Calculated properties

Compound; Space group; Case; Method; Remark; Result
Co2Cu4Al; C2/m; -1% biaxial strain in the (001) plane; PET-OMat-S (machine-learned potential); -; "E_strained − E_unstrained 1.791 meV/atom; mean in-plane stress σ_∥ (positive = tensile) -2.408 GPa"
BaAl4; I4/mmm; +0.75% biaxial strain in the (001) plane; PET-OMAD-S (machine-learned potential); -; "E_strained − E_unstrained 0.765 meV/atom; mean in-plane stress σ_∥ (positive = tensile) 0.737 GPa"
In6TeSe2S3; P3m1; -3% uniaxial strain along [11-20], other dimensions held; optPBE-vdW; -; "E_strained − E_unstrained 5.583 meV/atom; uniaxial stress (tension positive) -1.950 GPa"
purple gold (AuAl2); -; -1% uniaxial strain along [110]; MACE-MPA-0 (machine-learned potential); -; "E_strained − E_unstrained 0.752 meV/atom; uniaxial stress (tension positive) -1.281 GPa"
Al3B4P5As2; Imm2; +1.5% biaxial strain in the (010) plane; PET-OMAD-S+D3(BJ) (machine-learned potential); -; "E_strained − E_unstrained 5.545 meV/atom; mean in-plane stress σ_∥ (positive = tensile) 3.810 GPa"
Fe9CoPt2; C2/m; +1.5% biaxial strain in the (001) plane; SevenNet-l3i5 (machine-learned potential); -; "E_strained − E_unstrained 4.688 meV/atom; mean in-plane stress σ_∥ (positive = tensile) 3.787 GPa"
NbP2; C2/m; -2% biaxial strain in the (010) plane; DFT-PBEsol; -; "E_strained − E_unstrained 16.81 meV/atom; mean in-plane stress σ_∥ (positive = tensile) -8.778 GPa"
ordered GaTe0.375Se0.625; P3m1; +3% biaxial strain in the (0001) plane; rev-vdW-DF2; -; "E_strained − E_unstrained 12.61 meV/atom; mean in-plane stress σ_∥ (positive = tensile) 2.422 GPa"
stannite Cu2HgSiTe4; I-42m; -2% uniaxial strain along [100]; DFT-r2SCAN; -; "E_strained − E_unstrained 1.494 meV/atom; uniaxial stress (tension positive) -0.819 GPa"
SrCF; C2/m; -4.5% biaxial strain in the (001) plane; PET-MAD-S 1.6 (machine-learned potential); -; "E_strained − E_unstrained 24.32 meV/atom; mean in-plane stress σ_∥ (positive = tensile) -5.137 GPa"
Ca2Al2Te5; P-3m1; -0.8% biaxial strain in the (0001) plane; rev-vdW-DF2; -; "E_strained − E_unstrained 0.931 meV/atom; mean in-plane stress σ_∥ (positive = tensile) -0.558 GPa"
Ge4Si3C; R3m; +3% biaxial strain in the (11-20) plane, other dimensions held; PET-OMat-S (machine-learned potential); -; "E_strained − E_unstrained 19.93 meV/atom; mean in-plane stress σ_∥ (positive = tensile) 5.088 GPa"
LaAgW2O8; I-4; +1.5% uniaxial strain along [110], other dimensions held; DFT-r2SCAN; -; "E_strained − E_unstrained 0.987 meV/atom; uniaxial stress (tension positive) 1.916 GPa"
GeSi5; P2/c; +3% biaxial strain in the (001) plane, other dimensions held; Tersoff (force field); -; "E_strained − E_unstrained 22.84 meV/atom; mean in-plane stress σ_∥ (positive = tensile) 5.598 GPa"
PbCd3SeTe3; Pmm2; +1% biaxial strain in the (001) plane; DFT-r2SCAN; -; "E_strained − E_unstrained 0.565 meV/atom; mean in-plane stress σ_∥ (positive = tensile) 0.283 GPa"
A15 Cr3Rh; -; +1.5% shear strain between [110] and [001]; SevenNet-0 (machine-learned potential); -; "E_strained − E_unstrained 0.120 meV/atom; stress in shear 0.205 GPa"
Zr8V; I4/mmm; -3% biaxial strain in the (001) plane; PET-OMat-S (machine-learned potential); -; "E_strained − E_unstrained 3.072 meV/atom; mean in-plane stress σ_∥ (positive = tensile) -0.282 GPa"
RuCo2Ni; Cm; +1.5% biaxial strain in the (010) plane; DFT-PBEsol; doubtful; E_strained − E_unstrained 6.202 meV/atom
IrCo3Ni; Imm2; +2% biaxial strain in the (010) plane, other dimensions held; PET-OMat-S (machine-learned potential); -; "E_strained − E_unstrained 11.29 meV/atom; mean in-plane stress σ_∥ (positive = tensile) 7.623 GPa"
W3MoSe6Te2; Pmm2; +6.75% shear strain between [010] and [001]; rev-vdW-DF2; -; "E_strained − E_unstrained 4.516 meV/atom; stress in shear 0.630 GPa"
ordered CuGa0.5Al0.5O2; P-3m1; -0.8% biaxial strain in the (0001) plane; DFT-PBEsol; -; E_strained − E_unstrained 2.145 meV/atom
Bi2Te3; P-3m1; +2% biaxial strain in the (0001) plane; PET-OMAD-S+D3(BJ) (machine-learned potential); -; "E_strained − E_unstrained 3.995 meV/atom; mean in-plane stress σ_∥ (positive = tensile) 0.852 GPa"
Au2CdGeS4; Pmn21; +1.6% biaxial strain in the (100) plane; DFT-r2SCAN; -; "E_strained − E_unstrained 1.465 meV/atom; mean in-plane stress σ_∥ (positive = tensile) 0.667 GPa"
WS2; P-6m2; +0.75% biaxial strain in the (0001) plane; CHGNet 0.3.0+D3(BJ) (machine-learned potential); -; "E_strained − E_unstrained 1.379 meV/atom; mean in-plane stress σ_∥ (positive = tensile) 1.660 GPa"